Computed values

HSE06, as a correction to r2SCAN+rVV10 predicts that the (010) monoclinic Hg2ZnTe3 surface (space group Cc, No. 9) has an ionization energy (HSE06) of 5.36 eV and an electron affinity χ of the lowest-energy surface calculated with HSE06 of 4.70 eV. HSE06, as a correction to r2SCAN predicts that the (100) tetragonal Y3Si6N11 surface (space group P4bm, No. 100) has an ionization energy (HSE06) of 5.68 eV and an electron affinity χ calculated with HSE06 of 1.34 eV. HSE06, as a correction to r2SCAN+rVV10 predicts that the (100) cubic CoSbTe surface (space group P213, No. 198) has an ionization energy (HSE06) of 5.15 eV and an electron affinity χ calculated with HSE06 of 4.31 eV. HSE06, as a correction to r2SCAN+rVV10 predicts that the (010) monoclinic ZnNiSi2O6 surface (space group C2/c, No. 15) (remark: about 0.6 eV more on a face of like energy) has an ionization energy (HSE06) of 7.90 eV and an electron affinity χ of the lowest-energy surface calculated with HSE06 of 2.66 eV.